diamond cubic Si (No. 227), Pt(Si) defect, q = +1, spin S = 1/2 / r2SCAN meta-GGA (remark: rough, as its electronic state depends on the k-points) / Pt displacement from the ideal lattice site 0.07 Å
tetragonal rutile SnO₂, Pt(Sn) defect, electrically neutral / r2SCAN meta-GGA / Pt displacement from the ideal lattice site 0.00 Å
β-SiC, Pt(Si) defect, charge state +2 / r2SCAN meta-GGA / Pt displacement from the ideal lattice site 0.01 Å